DFT results

Calculations on n-type carriers in orthorhombic CdZnSe₂ [Pmn2₁] with HSE06 with spin–orbit coupling yield a thermopower at 300 K for a doping level of 1e+18 cm⁻³ of -233 μV K⁻¹, a thermopower at 300 K for a doping level of 1e+19 cm⁻³ of -81 μV K⁻¹ and a thermopower at 300 K for a doping level of 1e+20 cm⁻³ of -22 μV K⁻¹. With r2SCAN+rVV10, we obtain for trigonal Ba₃Bi₂ [P3̄m1] (at 300 K) a median heat-carrier MFP of 19 nm, a median phonon group velocity (heat-carrying modes) of 1.4 km/s and a κ-weighted median phonon relaxation time of 11 ps. With r2SCAN+U, we obtain for triclinic NiTa₂Te₂O₁₀ [P1̄] (at 300 K) a lattice heat conductivity of 4.5 W m⁻¹ K⁻¹, an isotopically pure lattice thermal conductivity of 4.5 W m⁻¹ K⁻¹, a κL at 100 nm grain size of 3.2 W m⁻¹ K⁻¹, a lattice thermal diffusivity (D_lat) of 1.8 mm²/s, a CV per unit volume of 2.51 MJ/(m³ K) and a heat-capacity-weighted anharmonic linewidth-to-frequency ratio in percent of 2.0. Calculations on chalcopyrite BeSnP₂ with r2SCAN yield a thermal expansion coefficient along the a axis at 300 K of 5.1 10⁻⁶/K, a thermal expansion coefficient along the b axis at 300 K of 5.1 10⁻⁶/K and a c-axis CTE at 300 K of 6.4 10⁻⁶/K. Calculations on orthorhombic Mg₃MnN₄ [Pmn2₁] (at 600 K) with r2SCAN yield a phonon thermal conductivity in the a direction inside one 100 nm grain of 8.0 W m⁻¹ K⁻¹, a single-grain lattice thermal conductivity κl (b axis, 100 nm grain) of 6.0 W m⁻¹ K⁻¹ and a κL ∥ c (within one 100 nm grain) of 8.3 W m⁻¹ K⁻¹. With r2SCAN, we obtain for rhombohedral SrTi₄(PO₄)₆ [R3̄] (at 300 K) a 50% thermal conductivity accumulation frequency of 122 1/cm and a 90% thermal conductivity accumulation frequency of 389 1/cm. With r2SCAN with spin–orbit coupling, we obtain for triclinic Ba₄Bi₂O₉ [P1̄] (remark: The undoped crystal's own electrons and holes change the coefficient by 10 μV/K or more up to 10¹⁸ per cm³ at 900 K, and the second set's often at heavier doping and lower temperature too. Those values hang on the gap, and on giving electrons and holes the same relaxation time. r2SCAN usually makes a gap too narrow. HSE06 gives these bands a gap of 2.25 eV; The holes are so heavy that they may hop rather than move in bands, which the calculation assumes) an intrinsic S(900 K) along the σ_max axis of -810 μV K⁻¹, a Seebeck coefficient α without doping (second most conductive axis, T = 900 K) of -738 μV K⁻¹ and an intrinsic Seebeck coefficient along the least conductive principal axis at 900 K of -546 μV K⁻¹. With r2SCAN+rVV10, we obtain for orthorhombic NaCdSb [Pnma] a mean Na on-site force constant of 22 N/m, a mean Cd on-site force constant of 62 N/m and a mean Sb on-site force constant of 87 N/m. With r2SCAN+U, we obtain for rhombohedral Ni₃PdO₆ [R3] (at 600 K) a third-order anharmonic force in classically sampled thermal configurations as a percent of the harmonic force of 19, a percentage contribution of four-phonon processes to the scattering of heat-carrying phonons of 5 and a percentage contribution of tunneling to thermal conductivity of 4. Calculations on Sr2SnS3F2 [Pnma] (at 300 K) with r2SCAN yield a phononic part of the thermal conductivity for heat flow along the crystallographic a axis of 2.6 W m⁻¹ K⁻¹, a lattice thermal conductivity κl in the b direction of 1.7 W m⁻¹ K⁻¹ and a κ_lat (c axis) of 1.9 W m⁻¹ K⁻¹. With r2SCAN with spin–orbit coupling, we obtain for monoclinic NiPt₂Se₆ [C2/m] (remark: The undoped crystal's own electrons and holes change the coefficient by 10 μV/K or more up to 10²⁰ per cm³ at 300 K, up to 10²⁰ at 600 K and up to 10²¹ at 900 K, and the second set's often at heavier doping and lower temperature too. Those values, of which some even have their sign reversed, hang on the overlap, and on giving electrons and holes the same relaxation time. r2SCAN can close a real gap. HSE06 gives these bands a gap of 0.11 eV) a σ/τ (undoped, best-conducting axis, 300 K) of 15 ×10¹⁸ per Ω m s, a σ/τ (undoped, best-conducting axis, 600 K) of 21 ×10¹⁸ per Ω m s, a σ/τ (undoped, best-conducting axis, 900 K) of 26 ×10¹⁸ per Ω m s, an undoped electrical conductivity over relaxation time along the second principal axis at 300 K of 11 ×10¹⁸ per Ω m s, an undoped electrical conductivity over relaxation time along the second principal axis at 600 K of 18 ×10¹⁸ per Ω m s and an undoped electrical conductivity over relaxation time along the second principal axis at 900 K of 26 ×10¹⁸ per Ω m s. Calculations on trigonal Li₃PrSb₂ [P3̄m1] with r2SCAN with spin–orbit coupling (remark: The undoped crystal's own electrons and holes change the coefficient by 10 μV/K or more up to 10¹⁹ per cm³ at 300 K, up to 10²⁰ at 600 K and up to 10²⁰ at 900 K, and the second set's often at heavier doping and lower temperature too. Those values, of which some even have their sign reversed, hang on the overlap, and on giving electrons and holes the same relaxation time. r2SCAN can close a real gap. In the DFT code and without spin-orbit coupling, HSE06 gives these bands a gap of 0.07 eV) yield a σ/τ at zero doping and T = 300 K of 6.7 ×10¹⁸ per Ω m s, a σ/τ at zero doping and T = 600 K of 9.6 ×10¹⁸ per Ω m s and a σ/τ at zero doping and T = 900 K of 14 ×10¹⁸ per Ω m s. With r2SCAN+rVV10, we obtain for Sr5Bi2Te2S6 [P-3m1] a mean phonon frequency ⟨ω⟩ for Sr atoms of 122 1/cm, a mean phonon frequency ⟨ω⟩ for Bi atoms of 74 1/cm, a mean phonon frequency ⟨ω⟩ for Te atoms of 100 1/cm and a mean phonon frequency ⟨ω⟩ for S atoms of 195 1/cm. Calculations on Ga2SbAs [I-42d] with r2SCAN+rVV10 yield a directionally averaged linear thermal expansion coefficient αL at 100 K of 3.0 10⁻⁶/K, a directionally averaged linear thermal expansion coefficient αL at 200 K of 5.6 10⁻⁶/K, a directionally averaged linear thermal expansion coefficient αL at 300 K of 6.3 10⁻⁶/K, a directionally averaged linear thermal expansion coefficient αL at 400 K of 6.6 10⁻⁶/K, a directionally averaged linear thermal expansion coefficient αL at 500 K of 6.7 10⁻⁶/K and a directionally averaged linear thermal expansion coefficient αL at 700 K of 6.8 10⁻⁶/K. Calculations on monoclinic PaOBr₃ [C2/m] with r2SCAN+rVV10 yield a mean phonon frequency ⟨ω⟩ for Pa atoms of 129 1/cm, a mean phonon frequency ⟨ω⟩ for O atoms of 389 1/cm and a mean phonon frequency ⟨ω⟩ for Br atoms of 101 1/cm. Calculations on n-type carriers in paraelectric SbSI with HSE06 with spin–orbit coupling yield a thermopower at 900 K for a doping level of 1e+18 cm⁻³ of -644 μV K⁻¹, a thermopower at 900 K for a doping level of 1e+19 cm⁻³ of -446 μV K⁻¹, a thermopower at 900 K for a doping level of 1e+20 cm⁻³ of -250 μV K⁻¹ and a thermopower at 900 K for a doping level of 1e+21 cm⁻³ of -80 μV K⁻¹. With r2SCAN+U, we obtain for Mg14ZnNiO16 [P4/mmm] (at 600 K) a phonon thermal conductivity in the a direction inside one 100 nm grain of 7.4 W m⁻¹ K⁻¹, a single-grain lattice thermal conductivity κl (b axis, 100 nm grain) of 7.4 W m⁻¹ K⁻¹ and a κL ∥ c (within one 100 nm grain) of 7.9 W m⁻¹ K⁻¹. With r2SCAN, we obtain for CuSO4 [C2/c] a phonon free energy Fph(50 K) of 92 meV/atom, a phonon free energy Fph(100 K) of 90 meV/atom, a phonon free energy Fph(200 K) of 81 meV/atom, a phonon free energy Fph(298 K) of 66 meV/atom, a phonon free energy Fph(600 K) of -11 meV/atom and a phonon free energy Fph(1000 K) of -164 meV/atom. Calculations on tetragonal Ti₂NiRuSb₂ [I4̄2d] with r2SCAN yield a powder SHG coefficient of 12.2 pm/V, a largest second-harmonic generation d coefficient for all-parallel polarisations of 16.7 pm/V and a Miller coefficient of 0.002 pm/V. Calculations on half-Heusler HoNiSb with r2SCAN with spin–orbit coupling (remark: The undoped crystal's own electrons and holes change the coefficient by 10 μV/K or more up to 10¹⁹ per cm³ at 600 K and up to 10²⁰ at 900 K, and the second set's often at heavier doping and lower temperature too. Those values hang on the gap, and on giving electrons and holes the same relaxation time. In the DFT code and without spin-orbit coupling, HSE06 gives these bands a gap of 0.44 eV) yield a carrier concentration n = p in the undoped material at 300 K of 2.4e+16 cm⁻³, a carrier concentration n = p in the undoped material at 600 K of 2.9e+18 cm⁻³ and a carrier concentration n = p in the undoped material at 900 K of 1.9e+19 cm⁻³. With r2SCAN and r2SCAN+rVV10, we obtain for tetragonal Mg₂HgZn₂Se₅ [I4̄m2] (remark: signs depend on the cell's orientation) an electronic contribution to the Pockels coefficient r51 of 2.87 pm/V and an electronic contribution to the Pockels coefficient r13 of 2.68 pm/V. Calculations on n-type carriers in orthorhombic inverse perovskite Ca₃GeO [Pnma] with r2SCAN with spin–orbit coupling (remark: The undoped crystal's own electrons and holes change the coefficient by 10 μV/K or more up to 10¹⁸ per cm³ at 600 K and up to 10¹⁹ at 900 K, and the second set's often at heavier doping and lower temperature too. Those values hang on the gap, and on giving electrons and holes the same relaxation time. r2SCAN usually makes a gap too narrow. HSE06 gives these bands a gap of 0.65 eV) yield a thermopower at 900 K for a doping level of 1e+18 cm⁻³ of -25 μV K⁻¹, a thermopower at 900 K for a doping level of 1e+19 cm⁻³ of -258 μV K⁻¹, a thermopower at 900 K for a doping level of 1e+20 cm⁻³ of -166 μV K⁻¹ and a thermopower at 900 K for a doping level of 1e+21 cm⁻³ of -62 μV K⁻¹. With r2SCAN+U, we obtain for orthorhombic CrUO₄ [Pbcn] (at 600 K) a lattice heat conductivity of 5.1 W m⁻¹ K⁻¹, an isotopically pure lattice thermal conductivity of 5.1 W m⁻¹ K⁻¹, a κL at 100 nm grain size of 3.8 W m⁻¹ K⁻¹, a lattice thermal diffusivity (D_lat) of 1.6 mm²/s, a CV per unit volume of 3.15 MJ/(m³ K) and a heat-capacity-weighted anharmonic linewidth-to-frequency ratio in percent of 2.2. With r2SCAN, we obtain for tetragonal In₂AlP₃ [I4̄m2] an rms vibrational amplitude of indium along a single axis at T = 0 K of 0.040 Å, an rms vibrational amplitude of aluminum along a single axis at T = 0 K of 0.052 Å and an rms vibrational amplitude of phosphorus along a single axis at T = 0 K of 0.049 Å. Calculations on monoclinic Hf₂Te [C2/m] with r2SCAN yield a mean Hf on-site force constant of 145 N/m and a mean Te on-site force constant of 132 N/m. Calculations on monoclinic Al(OH)₂Cl·2H₂O [C2/c] with r2SCAN+rVV10 yield a ΔHf of -1.54 eV per atom. Calculations on Pd2GeO6 [C2/m] with r2SCAN with spin–orbit coupling yield an intrinsic S(900 K) along the σ_max axis of -518 μV K⁻¹, a Seebeck coefficient α without doping (second most conductive axis, T = 900 K) of -491 μV K⁻¹ and an intrinsic Seebeck coefficient along the least conductive principal axis at 900 K of -617 μV K⁻¹. With HSE06, we obtain for orthorhombic Mg₄Se₃S [Pmn2₁] an electronic contribution to the dielectric constant of 4.10, a refractive index of 2.03, a linear birefringence of 0.027, a R (below Eg) of 0.115 and an electronic polarizability αe of 24.4 Å³ per formula unit. With HSE06 with spin–orbit coupling, we obtain for n-type carriers in orthorhombic BaSbO₂Cl [Cmcm] a thermopower at 600 K for a doping level of 1e+18 cm⁻³ of -636 μV K⁻¹, a thermopower at 600 K for a doping level of 1e+19 cm⁻³ of -438 μV K⁻¹, a thermopower at 600 K for a doping level of 1e+20 cm⁻³ of -243 μV K⁻¹ and a thermopower at 600 K for a doping level of 1e+21 cm⁻³ of -69 μV K⁻¹. Calculations on orthorhombic (NH₄)₂VOF₄ [Pna2₁] with r2SCAN+U+rVV10 and HSE06 yield a vibrational frequency with the highest IR intensity of 3282 1/cm, an IIR of the strongest band of 1012 km/mol, a summed IR intensity ΣI_IR of 10644 km/mol and a wavenumber of the highest-lying longitudinal polar phonon of 3460 1/cm. Calculations on orthorhombic LaRu₂GeN [Cmcm] with r2SCAN yield a superconducting gap Δ of 0.050 meV, a London magnetic penetration depth of 68 nm, a superconducting coherence length of 1200 nm, an electronic specific heat coefficient γ including electron-phonon enhancement of 7.6 mJ/(K² mol of formula units), a Fermi-level density of states g(EF) summed over spin of 0.47 per eV per atom and an unscreened plasma energy ħω_pl of 3.4 eV. With r2SCAN, we obtain for low-temperature monoclinic BaBiO₃ [P2₁/c] an rms vibrational amplitude of barium along a single axis at T = 0 K of 0.040 Å, an rms vibrational amplitude of bismuth along a single axis at T = 0 K of 0.029 Å and an rms vibrational amplitude of oxygen along a single axis at T = 0 K of 0.070 Å.